freestanding Hf$_{0.5}$Zr$_{0.5}$O$_2$ membrane with (011) faces and 8 cation layers, derived from the polar oIII polymorph (Pca2_1), polar axis c, Hf and Zr in alternate planes, with 1 × (O replaced by NH) on each face per 37 Å² cell, faces named by its polarization as cut by r²SCAN+rVV10 (remark: not checked against measurements; the film left that phase as it relaxed, and what it became depends on the search) → mean bond length in cation plane 1 from the P+ surface 2.120 angstrom, mean bond length in cation plane 2 from the P+ surface 2.141 angstrom, mean bond length in cation plane 3 from the P+ surface 2.117 angstrom, mean bond length in cation plane 4 from the P+ surface 2.123 angstrom, mean bond length in cation plane 5 from the P+ surface 2.124 angstrom, mean bond length in cation plane 6 from the P+ surface 2.117 angstrom
slab model of the monoclinic HfO$_2$ (111) surface (P21/c, free-standing, 5 cation layers), 2 H$_2$O adsorbed on each surface per 49 Å² cell by r²SCAN+rVV10 (remark: not checked against measurements) → mean cation–anion bond length in cation layer 1 (numbered from the surface, average of the two faces) 2.122 angstrom, mean cation–anion bond length in cation layer 2 (numbered from the surface, average of the two faces) 2.121 angstrom, mean cation–anion bond length in cation layer 3 (numbered from the surface, average of the two faces) 2.124 angstrom
slab model of the monoclinic ZrO$_2$ (011) surface (P21/c, free-standing, 5 cation layers), nothing adsorbed on either face by r²SCAN+rVV10 (remark: not checked against measurements) → average bond length in cation layer 1 from the surface with the higher vacuum level 2.063 angstrom, average bond length in cation layer 2 from the surface with the higher vacuum level 2.124 angstrom, average bond length in cation layer 3 from the surface with the higher vacuum level 2.142 angstrom, average bond length in cation layer 4 from the surface with the higher vacuum level 2.138 angstrom, average bond length in cation layer 5 from the surface with the higher vacuum level 2.079 angstrom